## LuRu3Si2 in P6/mmm, no. 191
rVV10 results
remark: doubtful: it includes the strain energy of another functional's geometry
ΔEf: -0.49 eV atom⁻¹

## Cl3In4P3 in P-1, no. 2
r²SCAN results
remark: doubtful: it includes the strain energy of another functional's geometry
ΔEf: -0.52 eV atom⁻¹

## FePtGa2 in P4/mmm
SCAN results
remark: doubtful: it includes the strain energy of another functional's geometry
ΔEf: -0.28 eV atom⁻¹

## ordered Hg0.2Zn0.8S in R3m, no. 160
PBE results
ΔEf: -0.64 eV atom⁻¹

## NNa2NbO6 in R32, no. 155
PBE results
remark: doubtful: it includes the strain energy of another functional's geometry
ΔEf: -1.38 eV atom⁻¹

## BN in F-43m
rev-vdW-DF2 results
ΔEf: -1.37 eV atom⁻¹
expt.: formation enthalpy = -266.1 kJ/mol (cubic (c-BN), 298 K)

## CO8SiSn2 in Cmmm, no. 65
PBEsol results
ΔEf: -1.43 eV atom⁻¹

## O2SnZn in P4/nmm, no. 129
r²SCAN+rVV10 results
remark: doubtful: it includes the strain energy of another functional's geometry
ΔEf: -1.35 eV atom⁻¹